| Crystal | Space group | Functional | Result | measured |
|---|---|---|---|---|
| Ba2Cu3O5 | #65 | Boltzmann equation in the hybrid HSE06 | share of the lattice thermal conductivity that is tunnelling between modes at 300 K by the Boltzmann equation in HSE06 8.40 %; mean width of the phonons, as a share of their frequency, at 300 K by the Boltzmann equation in HSE06 2.75 % | - |
| inverse spinel Zn2SnO4 | Imma | Boltzmann equation in the hybrid HSE06 | share of the lattice thermal conductivity that is tunnelling between modes at 300 K by the Boltzmann equation in HSE06 4.00 %; ratio of the best direction's lattice thermal conductivity to the worst's at 300 K by the Boltzmann equation in HSE06 1.32; lattice thermal conductivity in its worst direction at 300 K by the Boltzmann equation in HSE06 10.83 W/(m K); mean width of the phonons, as a share of their frequency, at 300 K by the Boltzmann equation in HSE06 2.30 %; mean lattice thermal conductivity at 300 K by the Boltzmann equation in HSE06 12.03 W/(m K); mean lattice thermal conductivity in HSE06 at 300 K in grains of 20 nm 3.52 W/(m K) | - |
| ordered Sn0.25Ge0.25Si0.5 | #122 | Boltzmann equation in the hybrid HSE06 | share of the lattice thermal conductivity that is tunnelling between modes at 300 K by the Boltzmann equation in HSE06 0.00 %; ratio of the best direction's lattice thermal conductivity to the worst's at 300 K by the Boltzmann equation in HSE06 1.12; lattice thermal conductivity in its worst direction at 300 K by the Boltzmann equation in HSE06 52.85 W/(m K); mean width of the phonons, as a share of their frequency, at 300 K by the Boltzmann equation in HSE06 0.20 %; mean lattice thermal conductivity in HSE06 at 300 K 57.1 W/(m K) | - |
| NaLiTe | Pnma | Boltzmann equation in the hybrid HSE06 | share of the lattice thermal conductivity that is tunnelling between modes at 300 K by the Boltzmann equation in HSE06 6.00 %; ratio of the best direction's lattice thermal conductivity to the worst's at 300 K by the Boltzmann equation in HSE06 1.12; lattice thermal conductivity in its worst direction at 300 K by the Boltzmann equation in HSE06 1.84 W/(m K); mean width of the phonons, as a share of their frequency, at 300 K by the Boltzmann equation in HSE06 3.20 %; mean lattice thermal conductivity in HSE06 at 300 K 1.94 W/(m K) | - |
| Be2Ge2AsP3 | C2 | Boltzmann equation in the hybrid HSE06 | share of the lattice thermal conductivity that is tunnelling between modes at 300 K by the Boltzmann equation in HSE06 0.00 %; ratio of the best direction's lattice thermal conductivity to the worst's at 300 K by the Boltzmann equation in HSE06 1.11; lattice thermal conductivity in its worst direction at 300 K by the Boltzmann equation in HSE06 53.24 W/(m K); mean width of the phonons, as a share of their frequency, at 300 K by the Boltzmann equation in HSE06 0.30 %; mean lattice thermal conductivity in HSE06 at 300 K 55.7 W/(m K) | - |
| Ba2Cu2ThS5 | #12 | Boltzmann equation in the hybrid HSE06 | share of the lattice thermal conductivity that is tunnelling between modes at 300 K by the Boltzmann equation in HSE06 9.62 %; ratio of the best direction's lattice thermal conductivity to the worst's at 300 K by the Boltzmann equation in HSE06 1.68; lattice thermal conductivity in its worst direction at 300 K by the Boltzmann equation in HSE06 1.21 W/(m K); mean width of the phonons, as a share of their frequency, at 300 K by the Boltzmann equation in HSE06 4.36 %; mean lattice thermal conductivity at 300 K by the Boltzmann equation in HSE06 1.53 W/(m K); mean lattice thermal conductivity in HSE06 at 300 K in grains of 50 nm 1.1 W/(m K) | - |
| SnW2O8 | P2/c | Boltzmann equation in the hybrid HSE06 | share of the lattice thermal conductivity that is tunnelling between modes at 300 K by the Boltzmann equation in HSE06 3.59 %; ratio of the best direction's lattice thermal conductivity to the worst's at 300 K by the Boltzmann equation in HSE06 1.39; lattice thermal conductivity in its worst direction at 300 K by the Boltzmann equation in HSE06 7.66 W/(m K); mean width of the phonons, as a share of their frequency, at 300 K by the Boltzmann equation in HSE06 1.40 %; mean lattice thermal conductivity in HSE06 at 300 K 8.9 W/(m K) | - |
| ordered In0.75Ga0.25P | #215 | Boltzmann equation in the hybrid HSE06 | share of the lattice thermal conductivity that is tunnelling between modes at 300 K by the Boltzmann equation in HSE06 0.00 %; ratio of the best direction's lattice thermal conductivity to the worst's at 300 K by the Boltzmann equation in HSE06 1.00; lattice thermal conductivity in its worst direction at 300 K by the Boltzmann equation in HSE06 54.57 W/(m K); mean width of the phonons, as a share of their frequency, in HSE06 at 300 K 0.3 %; mean lattice thermal conductivity in HSE06 at 300 K 54.57 W/(m K) | - |
| ZnAlAsS | #160 | Boltzmann equation in the hybrid HSE06 | share of the lattice thermal conductivity that is tunnelling between modes at 300 K by the Boltzmann equation in HSE06 0.50 %; ratio of the best direction's lattice thermal conductivity to the worst's at 300 K by the Boltzmann equation in HSE06 1.01; lattice thermal conductivity in its worst direction at 300 K by the Boltzmann equation in HSE06 17.84 W/(m K); mean width of the phonons, as a share of their frequency, at 300 K by the Boltzmann equation in HSE06 0.99 %; mean lattice thermal conductivity at 300 K by the Boltzmann equation in HSE06 17.90 W/(m K); mean lattice thermal conductivity in HSE06 at 300 K in grains of 20 nm 3.835 W/(m K) | - |
| Al2Si2O7 | C2/c | Boltzmann equation in the hybrid HSE06 | share of the lattice thermal conductivity that is tunnelling between modes at 300 K by the Boltzmann equation in HSE06 2.53 %; ratio of the best direction's lattice thermal conductivity to the worst's at 300 K by the Boltzmann equation in HSE06 1.19; lattice thermal conductivity in its worst direction at 300 K by the Boltzmann equation in HSE06 20.17 W/(m K); mean width of the phonons, as a share of their frequency, at 300 K by the Boltzmann equation in HSE06 0.75 %; mean lattice thermal conductivity at 300 K by the Boltzmann equation in HSE06 21.84 W/(m K); mean lattice thermal conductivity in HSE06 at 300 K in grains of 20 nm 6.03 W/(m K) | - |
| Sc2TiO5 | #36 | Boltzmann equation in the hybrid HSE06 | share of the lattice thermal conductivity that is tunnelling between modes at 300 K by the Boltzmann equation in HSE06 6.97 %; ratio of the best direction's lattice thermal conductivity to the worst's at 300 K by the Boltzmann equation in HSE06 1.24; lattice thermal conductivity in its worst direction at 300 K by the Boltzmann equation in HSE06 7.99 W/(m K); mean width of the phonons, as a share of their frequency, in HSE06 at 300 K 2.2 %; mean lattice thermal conductivity in HSE06 at 300 K 9.17 W/(m K) | - |
| Na3WN3 | Cc | Boltzmann equation in the hybrid HSE06 | share of the lattice thermal conductivity that is tunnelling between modes at 300 K by the Boltzmann equation in HSE06 30.04 %; ratio of the best direction's lattice thermal conductivity to the worst's at 300 K by the Boltzmann equation in HSE06 1.49; lattice thermal conductivity in its worst direction at 300 K by the Boltzmann equation in HSE06 1.12 W/(m K); mean width of the phonons, as a share of their frequency, at 300 K by the Boltzmann equation in HSE06 4.87 %; mean lattice thermal conductivity in HSE06 at 300 K 1.41 W/(m K) | - |
| KNaGdNbO5 | #129 | Boltzmann equation in the hybrid HSE06 | share of the lattice thermal conductivity that is tunnelling between modes at 300 K by the Boltzmann equation in HSE06 17.88 %; mean width of the phonons, as a share of their frequency, at 300 K by the Boltzmann equation in HSE06 5.52 % | - |
| chalcopyrite magnesium germanium phosphide | - | Boltzmann equation in the hybrid HSE06 | share of the lattice thermal conductivity that is tunnelling between modes at 300 K by the Boltzmann equation in HSE06 0.88 %; ratio of the best direction's lattice thermal conductivity to the worst's at 300 K by the Boltzmann equation in HSE06 1.14; lattice thermal conductivity in its worst direction at 300 K by the Boltzmann equation in HSE06 23.16 W/(m K); mean width of the phonons, as a share of their frequency, at 300 K by the Boltzmann equation in HSE06 0.67 %; mean lattice thermal conductivity at 300 K by the Boltzmann equation in HSE06 24.22 W/(m K); mean lattice thermal conductivity in HSE06 at 300 K in grains of 20 nm 4.76 W/(m K) | - |
| Mg2ZnN2 | #139 | Boltzmann equation in the hybrid HSE06 | share of the lattice thermal conductivity that is tunnelling between modes at 300 K by the Boltzmann equation in HSE06 0.32 %; ratio of the best direction's lattice thermal conductivity to the worst's at 300 K by the Boltzmann equation in HSE06 1.03; lattice thermal conductivity in HSE06 at 300 K in the worst direction 46.3 W/(m K); mean width of the phonons, as a share of their frequency, at 300 K by the Boltzmann equation in HSE06 0.67 %; mean lattice thermal conductivity at 300 K by the Boltzmann equation in HSE06 47.29 W/(m K) | - |
| DyTaO4 | P2/c | Boltzmann equation in the hybrid HSE06 | share of the lattice thermal conductivity that is tunnelling between modes at 300 K by the Boltzmann equation in HSE06 5.30 %; ratio of the lattice thermal conductivity in HSE06 at 300 K in the best direction to that in the worst 1.9; lattice thermal conductivity in HSE06 at 300 K in the worst direction 4.04 W/(m K); mean width of the phonons, as a share of their frequency, in HSE06 at 300 K 2.0 %; mean lattice thermal conductivity at 300 K by the Boltzmann equation in HSE06 6.05 W/(m K) | - |
| CuPt-ordered Ga0.5Al0.5As | - | Boltzmann equation in the hybrid HSE06 | share of the lattice thermal conductivity that is tunnelling between modes at 300 K by the Boltzmann equation in HSE06 0.18 %; ratio of the best direction's lattice thermal conductivity to the worst's at 300 K by the Boltzmann equation in HSE06 1.18; lattice thermal conductivity in its worst direction at 300 K by the Boltzmann equation in HSE06 39.24 W/(m K); mean width of the phonons, as a share of their frequency, at 300 K by the Boltzmann equation in HSE06 0.32 %; mean lattice thermal conductivity in HSE06 at 300 K 44.04 W/(m K) | Ga0.5Al0.5As (alloy, F-43m): thermal conductivity 11 W/(m K) (alloy) |
| ZnGe(SO4)3 | #161 | Boltzmann equation in the hybrid HSE06 | share of the lattice thermal conductivity that is tunnelling between modes at 300 K by the Boltzmann equation in HSE06 44.87 %; ratio of the lattice thermal conductivity in HSE06 at 300 K in the best direction to that in the worst 1.49; lattice thermal conductivity in HSE06 at 300 K in the worst direction 1.18 W/(m K); mean width of the phonons, as a share of their frequency, in HSE06 at 300 K 5.6 %; mean lattice thermal conductivity at 300 K by the Boltzmann equation in HSE06 1.38 W/(m K) | - |
| ZnSe | P63mc | Boltzmann equation in the hybrid HSE06 | share of the lattice thermal conductivity that is tunnelling between modes at 300 K by the Boltzmann equation in HSE06 2.36 %; ratio of the best direction's lattice thermal conductivity to the worst's at 300 K by the Boltzmann equation in HSE06 1.28; lattice thermal conductivity in HSE06 at 300 K in the worst direction 12.2 W/(m K); mean width of the phonons, as a share of their frequency, at 300 K by the Boltzmann equation in HSE06 0.91 %; mean lattice thermal conductivity at 300 K by the Boltzmann equation in HSE06 14.53 W/(m K) | ZnSe (sphalerite, F-43m): thermal conductivity 19 W/(m K) |
| BiMg2InN4 | #31 | Boltzmann equation in the hybrid HSE06 | share of the lattice thermal conductivity that is tunnelling between modes at 300 K by the Boltzmann equation in HSE06 0.26 %; ratio of the best direction's lattice thermal conductivity to the worst's at 300 K by the Boltzmann equation in HSE06 1.69; lattice thermal conductivity in its worst direction at 300 K by the Boltzmann equation in HSE06 34.75 W/(m K); mean width of the phonons, as a share of their frequency, at 300 K by the Boltzmann equation in HSE06 0.42 %; mean lattice thermal conductivity at 300 K by the Boltzmann equation in HSE06 44.94 W/(m K); mean lattice thermal conductivity in HSE06 at 300 K in grains of 20 nm 5.87 W/(m K) | - |
| zinc metasilicate | #67 | Boltzmann equation in the hybrid HSE06 | share of the lattice thermal conductivity that is tunnelling between modes at 300 K by the Boltzmann equation in HSE06 11.00 %; ratio of the best direction's lattice thermal conductivity to the worst's at 300 K by the Boltzmann equation in HSE06 2.97; lattice thermal conductivity in its worst direction at 300 K by the Boltzmann equation in HSE06 2.56 W/(m K); mean width of the phonons, as a share of their frequency, at 300 K by the Boltzmann equation in HSE06 3.90 %; mean lattice thermal conductivity in HSE06 at 300 K 4.47 W/(m K) | - |
| Bi4MgO9 | P2/c | Boltzmann equation in the hybrid HSE06 | share of the lattice thermal conductivity that is tunnelling between modes at 300 K by the Boltzmann equation in HSE06 40.54 %; ratio of the lattice thermal conductivity in HSE06 at 300 K in the best direction to that in the worst 1.35; lattice thermal conductivity in HSE06 at 300 K in the worst direction 1.05 W/(m K); mean width of the phonons, as a share of their frequency, in HSE06 at 300 K 4.9 %; mean lattice thermal conductivity at 300 K by the Boltzmann equation in HSE06 1.23 W/(m K) | - |
| rhombohedral yttrium oxyfluoride | #166 | Boltzmann equation in the hybrid HSE06 | share of the lattice thermal conductivity that is tunnelling between modes at 300 K by the Boltzmann equation in HSE06 6.00 %; ratio of the best direction's lattice thermal conductivity to the worst's at 300 K by the Boltzmann equation in HSE06 1.53; lattice thermal conductivity in its worst direction at 300 K by the Boltzmann equation in HSE06 4.61 W/(m K); mean width of the phonons, as a share of their frequency, at 300 K by the Boltzmann equation in HSE06 3.10 %; mean lattice thermal conductivity in HSE06 at 300 K 6.23 W/(m K) | - |
| ordered Mg0.8Cd0.2S | #160 | Boltzmann equation in the hybrid HSE06 | share of the lattice thermal conductivity that is tunnelling between modes at 300 K by the Boltzmann equation in HSE06 0.96 %; ratio of the best direction's lattice thermal conductivity to the worst's at 300 K by the Boltzmann equation in HSE06 3.54; lattice thermal conductivity in its worst direction at 300 K by the Boltzmann equation in HSE06 5.41 W/(m K); mean width of the phonons, as a share of their frequency, in HSE06 at 300 K 0.9 %; mean lattice thermal conductivity at 300 K by the Boltzmann equation in HSE06 14.56 W/(m K) | - |
| Ni2Mn3O8 | #12 | Boltzmann equation in the hybrid HSE06 | share of the lattice thermal conductivity that is tunnelling between modes at 300 K by the Boltzmann equation in HSE06 1.24 %; mean width of the phonons, as a share of their frequency, at 300 K by the Boltzmann equation in HSE06 0.92 % | - |
| RbMoSbO6 | #46 | Boltzmann equation in the hybrid HSE06 | share of the lattice thermal conductivity that is tunnelling between modes at 300 K by the Boltzmann equation in HSE06 18.87 %; ratio of the best direction's lattice thermal conductivity to the worst's at 300 K by the Boltzmann equation in HSE06 1.78; lattice thermal conductivity in its worst direction at 300 K by the Boltzmann equation in HSE06 1.65 W/(m K); mean width of the phonons, as a share of their frequency, at 300 K by the Boltzmann equation in HSE06 2.33 %; mean lattice thermal conductivity in HSE06 at 300 K 2.34 W/(m K) | - |
| Bi2TiO5 | #36 | Boltzmann equation in the hybrid HSE06 | share of the lattice thermal conductivity that is tunnelling between modes at 300 K by the Boltzmann equation in HSE06 34.19 %; ratio of the best direction's lattice thermal conductivity to the worst's at 300 K by the Boltzmann equation in HSE06 1.62; lattice thermal conductivity in its worst direction at 300 K by the Boltzmann equation in HSE06 1.16 W/(m K); mean width of the phonons, as a share of their frequency, at 300 K by the Boltzmann equation in HSE06 6.02 %; mean lattice thermal conductivity in HSE06 at 300 K 1.45 W/(m K) | - |
| hexagonal YGaO3 | P63cm | Boltzmann equation in the hybrid HSE06 | share of the lattice thermal conductivity that is tunnelling between modes at 300 K by the Boltzmann equation in HSE06 7.87 %; ratio of the best direction's lattice thermal conductivity to the worst's at 300 K by the Boltzmann equation in HSE06 1.54; lattice thermal conductivity in its worst direction at 300 K by the Boltzmann equation in HSE06 8.75 W/(m K); mean width of the phonons, as a share of their frequency, in HSE06 at 300 K 3.0 %; mean lattice thermal conductivity at 300 K by the Boltzmann equation in HSE06 10.32 W/(m K) | - |
| wolframite-type nickel molybdate | - | Boltzmann equation in the hybrid HSE06 | share of the lattice thermal conductivity that is tunnelling between modes at 300 K by the Boltzmann equation in HSE06 5.76 %; mean width of the phonons, as a share of their frequency, in HSE06 at 300 K 2.4 % | - |
| Li2Ti2O5 | Ccc2 | Boltzmann equation in the hybrid HSE06 | share of the lattice thermal conductivity that is tunnelling between modes at 300 K by the Boltzmann equation in HSE06 9.08 %; ratio of the best direction's lattice thermal conductivity to the worst's at 300 K by the Boltzmann equation in HSE06 1.41; lattice thermal conductivity in HSE06 at 300 K in the worst direction 4.59 W/(m K); mean width of the phonons, as a share of their frequency, at 300 K by the Boltzmann equation in HSE06 2.26 %; mean lattice thermal conductivity at 300 K by the Boltzmann equation in HSE06 5.63 W/(m K) | - |
| CuAu-ordered InAlAs2 | P-4m2 | Boltzmann equation in the hybrid HSE06 | share of the lattice thermal conductivity that is tunnelling between modes at 300 K by the Boltzmann equation in HSE06 0.16 %; ratio of the best direction's lattice thermal conductivity to the worst's at 300 K by the Boltzmann equation in HSE06 1.35; lattice thermal conductivity in its worst direction at 300 K by the Boltzmann equation in HSE06 21.18 W/(m K); mean width of the phonons, as a share of their frequency, at 300 K by the Boltzmann equation in HSE06 0.43 %; mean lattice thermal conductivity at 300 K by the Boltzmann equation in HSE06 26.12 W/(m K); mean lattice thermal conductivity in HSE06 at 300 K in grains of 20 nm 4.51 W/(m K) | - |
| microcline (KAlSi3O8) | - | Boltzmann equation in the hybrid HSE06 | share of the lattice thermal conductivity that is tunnelling between modes at 300 K by the Boltzmann equation in HSE06 22.82 %; ratio of the best direction's lattice thermal conductivity to the worst's at 300 K by the Boltzmann equation in HSE06 1.52; lattice thermal conductivity in HSE06 at 300 K in the worst direction 1.81 W/(m K); mean width of the phonons, as a share of their frequency, at 300 K by the Boltzmann equation in HSE06 3.02 %; mean lattice thermal conductivity at 300 K by the Boltzmann equation in HSE06 2.36 W/(m K) | thermal conductivity 2.3 W/(m K) (microcline, 298 K, average of literature measurements, mostly 20-35 C) |